RhLa4O7 (C2/m)
functional: DFT-r2SCAN
averaged La self-IFC: 187 N/m
averaged Rh self-IFC: 288 N/m
averaged O self-IFC: 130 N/m

AgGaSeS (I212121)
functional: DFT-r2SCAN
axial thermal expansivity (1/a)(da/dT) at room temperature: 8.0 ×10⁻⁶ K⁻¹
axial thermal expansivity (1/b)(db/dT) at room temperature: 18.7 ×10⁻⁶ K⁻¹
axial thermal expansivity α_c at room temperature: -7.8 ×10⁻⁶ K⁻¹